Calculations on Te on O's site in beta-Ga2O3 (C2/m) (charge +1, spin 1/2, on the O site with 3 Ga at a mean 1.91 Å, about Cs symmetry, nucleus: Te with 4 Ga at 2.51 to 3.11 Å and 2 O at 2.74 Å, part of the defect and with the most spin) with r²SCAN on HSE06 geometries (remark: this charge is never the stable one) yield a net spin within the atom's Voronoi cell of 0.534 electrons.

With HSE06 on r²SCAN geometries, we obtain for a Ga atom (bonded to 4 O; 3.22 Å from the defect) at interstitial H (charge -1; as H on metal; nearest metals Ga at 1.6 Å, Zn at 1.8 Å, Ga at 3.0 Å, Ga at 3.1 Å and Ga at 3.2 Å) in amorphous Ga-Zn oxide (Ga:Zn = 2:1) (remark: such values missed their lab check; a learned potential made the glass; usually not the lowest form at this charge; includes a lasting rearrangement of the glass) a C_Q(⁷¹Ga) of 16.4 MHz.

Calculations on one impact of a neutral 50 eV Ar atom on SiO₂(101) (α-cristobalite), 4.9 nm⁻² single silanols + 2.5 nm⁻² added HCl (incident along the normal, on a line that passes 1.64 Å from O 0.3 Å below the top and 1.97 Å from H at the top, slab at 0 K, depths below the host's highest atom, negative above it) with r²SCAN molecular dynamics (remark: one trajectory, not a mean) yield an instantaneous projectile kinetic energy (t = 26.1 fs) of 44.48 eV, an instantaneous projectile kinetic energy (t = 30.5 fs) of 41.53 eV, an instantaneous projectile kinetic energy (t = 40.1 fs) of 14.91 eV, an instantaneous projectile kinetic energy (t = 49.9 fs) of 10.41 eV, an instantaneous projectile kinetic energy (t = 106.9 fs) of 1.82 eV and an instantaneous projectile kinetic energy (t = 285.9 fs) of 1.16 eV.

With harmonic transition-state theory on optB88-vdW//rev-vdW-DF2, we obtain for the reaction cyclo[CH(SiI)CHCHCHCH]* → cyclo[CH(Si)CHCHCHCH]* + I* on Si-terminated HfSi(210) (axes b < c < a) (remark: the same calculation in rev-vdW-DF2 missed its lab check on barriers) a log10(kf/s⁻¹) at 200 °C of 10.0, a log10(kf/s⁻¹) at 300 °C of 10.4, a log10(kf/s⁻¹) at 400 °C of 10.7 and a log₁₀(k_−1/s⁻¹), reverse step, per site with θ = 1 for each reacting adsorbate, T = 300 °C of 12.6.

Calculations on the first transition state in the aqueous cleavage of the Si-N bond of Si(CH3)(OH)2-NHSiH3 (a cluster model of SiCN) by HF with HCl (3 further explicit waters, etchant at 1 mol/L, its parts already together, associative path; at this point: Si-F forms and H transfer) with B3LYP-D4/C-PCM yield a silicon–nitrogen separation along the bond to the leaving group of 1.926 Å, a magnitude of the unstable-mode frequency of 224 1/cm, a silicon–fluorine separation along the forming bond of 2.278 Å and a ∠(forming bond, bond to LG) of 176 deg.

With PBE0-D3(BJ)/SMD//B3LYP-D4, we obtain for the aqueous oxidation of the Si-Ge bond of Si(OH)2-Ge on an edge of a ten-atom cage cut from silicon and capped with H, as on a (100) face, with Si elsewhere (a cluster model of SiGe) by H2O2 (stepwise oxidation mechanism, 3 additional explicit waters, etchant concentration 1 mol/L) (remark: this method missed its lab check; in ωB97M-V/SMD it lies below a neighboring minimum, so is no barrier from that side) a relative Gibbs energy of TS1 (Si-O bond forming and H transfer, 25 °C, separated reactants taken as zero) of 55.0 kJ mol⁻¹.

Calculations on a Si atom (bonded to 1 O at 1.65 Å and 3 Si at 2.33 to 2.38 Å; bonded to the added O; 0.8 Å into the Si from the interface) at interstitial O (charge 0; 0.7 Å into the Si from the interface) in a stack of Si(110)–SiO₂ interface with HSE06 ΔSCF (remark: atoms' shifts narrowly missed their lab check; one small model of the interface; the frozen core made Si's shifts 12% too large in test molecules) yield a Si 2p binding energy minus its mean over interior atoms of the silicon without the defect of 0.55 eV.

With rev-vdW-DF2, we obtain for HCOOH adsorbed on Ru(0001) precovered with 5.9 CH3 per nm² (1.02 nm² cell) a net adsorbate charge (Bader partitioning of the electron density) of -0.13 e, a ΔΦ_ads of -0.01 eV and a largest harmonic frequency of the adsorbed species of 2978 1/cm.

Calculations on gaseous SbCl3(py)⁺ (doublet, cation of: trichloro(pyridine)antimony) with ωB97X-D3(BJ) yield an E_ZPE of 2.611 eV.

With transition-state theory on r²SCAN+rVV10 with PBEsol's prefactor, we obtain for a single Ag atom adsorbed at a close-packed step of Nb(110) (remark: this method missed its lab check on barriers; the program warned about an electronic state; the slab's magnetism may be an artefact) a per-path rate constant for hopping along the foot of the step at 25 °C of 4.6e+07 s⁻¹, a per-path rate constant for hopping along the foot of the step at 100 °C of 3.8e+08 s⁻¹, a per-path rate constant for hopping along the foot of the step at 250 °C of 4.1e+09 s⁻¹ and a per-path rate constant for hopping along the foot of the step at 400 °C of 1.6e+10 s⁻¹.

With r²SCAN, we obtain for hydrogen trapped by the tantalum vacancy in Ta₅N₆ (P6₃/mcm) (lowest in energy of the symmetry-distinct Ta sites, H–N coordination number 1) (remark: not checked against measurements; the real crystal is probably full of vacancies, unlike this ideal one; a site further from the vacancy may bind it more) a binding energy Eb between the vacancy and the H interstitial (zero-point vibrations omitted, positive if binding is favourable) of 0.08 eV and an Eb of interstitial H to the vacancy (with ZPE, Eb > 0 for attraction) of 0.13 eV.

With r²SCAN, we obtain for a Zn atom (bonded to 4 O; 4.00 Å from the defect) at an O vacancy (charge 0; the missing O was bonded to 4 In; nearest metals In at 1.4 Å, In at 2.0 Å, In at 2.4 Å, In at 2.8 Å and Zn at 3.7 Å) in amorphous In-Zn-O with In:Zn = 2:1 (remark: such values missed their lab check; a learned potential made the glass) a C_Q(⁶⁷Zn) of 21.7 MHz and a η (EFG) of 0.41.

With rev-vdW-DF2//r²SCAN+rVV10, we obtain for the reaction F(g) → F(surface) on F-covered cubic TaN(100) at a coverage of 2.6 F atoms/nm², starting from the clean surface (cell area 0.77 nm²) (remark: not checked against measurements; the starting surface has a lower form) a coverage-averaged reaction energy, 0 → this coverage of -5.76 eV.

Calculations on zinc blende ZnO with Ca on 41.7% of the cation sites (stress-free, one quasi-random Zn28Ca20O48 cell) with GGA-PBEsol (remark: not checked against measurements) yield an energy relative to the wurtzite-type (B4) structure of 41.6 meV per formula unit.

Calculations on the gas-phase oxidative addition IrCp + H2O → IrHCp(OH) with ωB97X-D3(BJ) yield a Hirshfeld charge q_Ir in reactant 1 of 0.05 e, a length of the reacting O–H bond in the second reactant of 0.96 Å, a BO_Mayer(O–H) of the reacting bond in reactant 2 of 1.00 and a Hirshfeld atomic charge q(O) in the second reactant of -0.33 e.

With harmonic transition-state theory on optB88-vdW//rev-vdW-DF2, we obtain for the reaction SiCl4* → SiCl3* + Cl* on Si-terminated Mo3Si(110) precovered with 16.3 O per nm² (1.35 nm² cell) (remark: the same calculation in rev-vdW-DF2 missed its lab check on clean surfaces' barriers; the surface itself rearranges; the layer rearranges into a lower form than its reference; the barrier may be too high, as the path starts above the reactants' lowest state; counts from the reactant's rearranged layer; the top may be too high, as its layer is in a higher form than the reactant's; the search may have missed a lower arrangement of the layer; may include a further rebuilding of the surface; the barrier may be too low, as DFT didn't follow the whole path; a lower path may have been missed; may be too fast, as any rise to the separated fragments isn't counted) a log10(kf/s⁻¹) at 200 °C of -3.3, a log10(kf/s⁻¹) at 300 °C of -0.5 and a log10(kf/s⁻¹) at 400 °C of 1.5.

With B3LYP-D4/C-PCM with 12 explicit outer waters, we obtain for [Ti(H₃SiO₄)(H₂O)₅]²⁺ in aqueous solution (octahedral, doublet, ligand bound by 1 O, protonated at O ×3; ligand, in any protonation state: silicate) an average Ti–O bond distance to the ligand of 1.854 Å, a d_avg(Ti–OH₂) of 2.130 Å, a count of donated hydrogen bonds to outer-sphere water of 12 and a number of H-bonds accepted by the solute from the outer waters of 3.

Calculations on the gas-phase ligand exchange VCl4 + Si2H6 → VHCl3 + SiH3SiH2Cl with r²SCAN-D4//ωB97X-D3(BJ) (remark: not checked against measurements) yield a ΔH‡(298 K) relative to separated reactants on the doublet surface of 99.7 kJ mol⁻¹.

Calculations on silicon on the arsenic sublattice at the As-core 90° Shockley partial dislocation in AlAs (F-43m) (Burgers vector 1/6⟨112⟩, line along ⟨110⟩, glide plane (111), core structure: glide set, with the double-period reconstruction, one defect per 16.1 Å of line) with r²SCAN yield a nearest-neighbor distance of Si in bulk, q = -1 of 2.40 Å and a Lowdin charge of Si, bulk defect in charge state -1 of -0.43 e.

Calculations on the cleavage of the Ti–O bond by aqueous HF₂⁻ in the Ti(OH)₃-OTi(OH)₃ cluster model of TiO₂ (6 additional explicit water molecules, 1 M etchant, pathway in which the metal first binds the incoming group) with PBE0-D3(BJ)/SMD//B3LYP-D4 (remark: this method missed its lab check; includes the metal's uptake of water; the metal may hold too few waters; forms with a further bridge, which can be much lower, were left out) yield a Gibbs energy change ΔG for forming the prereaction complex from the separated reactants at 25 °C of 7.6 kJ mol⁻¹, a first transition-state free energy referenced to the reactants at infinite separation (titanium–fluorine bond formation, 25 °C) of 3.3 kJ mol⁻¹, a ΔG of the first intermediate (bond unbroken, new non-aqua ligand on the metal) vs. separated reactants at 25 °C of -19.0 kJ mol⁻¹, a free energy of the second transition state (formation of the Ti–F bond) relative to the isolated reactants at 25 °C of -13.5 kJ mol⁻¹, a relative Gibbs energy ΔG of INT2 (bond uncleaved, incoming non-water group bound to the metal, 25 °C, separated reactants as zero) of -40.4 kJ mol⁻¹ and a free energy of the third transition state (Ti-O bond breaking) with respect to the isolated reactants at 25 °C of -2.1 kJ mol⁻¹.

Calculations on the transition state for the gas-phase protolysis reaction IrCl₃ + N₂H₄ → Ir(NH₂NH)Cl₂ + HCl (S = 1 pathway, step 2 of 2) with ωB97X-D3(BJ) yield an abs(ν_imag) of 248 1/cm, a length of the extra chlorine-hydrogen bond connecting the two reaction partners of 2.19 Å, a Mayer bond order (MBO) of the additional Cl–H bond linking the reactants of 0.17, a net charge of the first reactant fragment from Hirshfeld population analysis of -0.44 e and an α minus β electron population on the first reactant's atoms of 1.95.

Calculations on Sn on Al's site in InAlP2 (P-4m2) with r²SCAN with HSE06 band edges (remark: a further charge may be stable; this method missed its lab check) yield a most positive stable charge state of 1 e and a lower limit of the stable charge states of 0.00 e.

Calculations on Y on W's site in amorphous Ta40W35Si25 (mean over sites) with r²SCAN (remark: not checked against measurements; a learned potential made the glass; only 2 sites gave a value) yield a substitutional energy with respect to bulk yttrium and bulk tungsten of 1.42 eV.

With ωB97M-V/SMD//B3LYP-D4 with 12 explicit outer waters, we obtain for [AsO₂(C₃H₂O₄)(OH)]2- in aqueous media (tetrahedral, singlet, ligand bound by 1 carboxyl O; ligand, in any protonation state: malonate) a net intrinsic atomic orbital charge of the outer-sphere water molecules of -0.59 e.

Calculations on Sr₄Zr₃O₁₀ in the Ruddlesden-Popper structure ((001) film biaxially strained by +2%, P21/c structure, indexed on the parent RP cell with a ≤ b, single domain, clamped at constant strain, 0 K) with DFT-LDA (remark: not checked against measurements; the Ruddlesden-Popper cell can't hold tilts that may lower it) yield a minimum principal static relative permittivity of 19.1, a middle eigenvalue of the static dielectric tensor of 32.8 and a static relative permittivity εr (maximum principal value) of 46.9.

Calculations on AlH(CH₃)₂* ⟶ AlH(CH₃)* + CH₃* on Al/Rh-terminated RhAl(110) with a PF₃ areal density of 3.0 per nm² (A = 1.01 nm²) with rev-vdW-DF2 (remark: this method missed its lab check on clean surfaces' barriers; the layer rearranges into a higher form than its reference, and a lower one may exist) yield an activation barrier relative to the adsorbed reactant of 0.27 eV and an apparent activation energy relative to the gas-phase reactant of -1.91 eV.

With r²SCAN-D4/SMD//B3LYP-D4, we obtain for the aqueous cleavage of the Zr-O bond of Zr(OH)3-OZr(OH)3 (a cluster model of ZrO2) by H3PO4 (1 further explicit water, etchant at 1 mol/L, a path on which the metal first binds the new group) (remark: this method missed its lab check; the metal has fewer neighbors than in many solids, so may react far more easily than its film; the metal may hold too few waters; ωB97M-V's barriers on metals are below measured ones; forms with a further bridge, which can be much lower, were left out) a Gibbs free energy barrier at 25 °C (largest rise from the reactants or any preceding minimum, including off-path minima) of 53.3 kJ mol⁻¹ and a log10 k (Eyring, per bond, k in s⁻¹, 25 °C, 1 M etchant) of 3.5.

With PBEsol on HSE06 geometries, we obtain for Se on Si's site next to interstitial O in diamond cubic Si (Fd-3m) (charge +1, spin 1/2, about Cs symmetry, nucleus: Se with 4 Si at 2.43 to 2.59 Å, part of the defect, 2.59 Å from the atom with the most spin) (remark: probably depends on the cell's size; the isotropic part lacks core polarization; in a test radical the isotropic part was over 25% off the all-electron value) an isotropic part of the ⁷⁷Se hyperfine interaction of 1156 MHz and a uniaxial hyperfine parameter (A∥ − A_iso)/2 of selenium-77 of -3.88 MHz.

With ωB97M-V/SMD//B3LYP-D4 with 12 explicit outer waters plus a DLPNO-CCSD(T) correction found without them, we obtain for the aqueous equilibrium [Pt(C3H2O4)(H2O)2] ⇌ [Pt(C3H2O4)(OH)(H2O)]⁻ + H⁺ (ligand, in any protonation state: malonate) (remark: the same calculation in ωB97M-V/SMD missed its lab check; the method's mean absolute error on like measurements is 1.9 log units) a pKa (25 °C) of 7.3.

With r²SCAN+rVV10, we obtain for acetylacetone (enol) adsorbed on hydroxylated monoclinic ZrO2(001), with 7.5 bridging OH per nm² (coverage 0.93 × 10¹⁴ cm⁻², molecular state) (remark: not checked against measurements; at best metastable, as a reacted form is lower in r2SCAN+rVV10) a binding energy to the surface (negative if bound) of -1.12 eV.

With r²SCAN, we obtain for an O atom (bonded to 2 In and 1 Ga; 3.25 Å from the defect) at an O vacancy holding one H (charge +1; as H on metal; the missing O was bonded to 1 In, 1 Ga and 1 Zn; nearest metals In at 1.7 Å, Zn at 2.1 Å, Ga at 2.4 Å, In at 3.2 Å and In at 3.4 Å) in amorphous phase of In-Ga-Zn-O with 2:3:1 cation stoichiometry (remark: such values missed their lab check; a learned potential made the glass; includes a lasting rearrangement of the glass) a NQCC C_Q for ¹⁷O of 3.59 MHz and a η (EFG) of 0.59.

With ωB97X-D3(BJ), we obtain for the product complex of the gas-phase ligand exchange BHBr2 + AlH3 → BH2Br + AlH2Br (singlet) a S − S(separated reactants) at 298 K and 1 bar of -136.2 J/(mol K), a length of the extra boron-aluminum bond connecting the two reaction partners of 2.43 Å, a Mayer bond order (MBO) of the additional B–Al bond linking the reactants of 0.22, a length of the extra boron-hydrogen bond connecting the two reaction partners of 1.27 Å, a Mayer bond order (MBO) of the additional B–H bond linking the reactants of 0.56 and a length of the extra bromine-aluminum bond connecting the two reaction partners of 2.35 Å.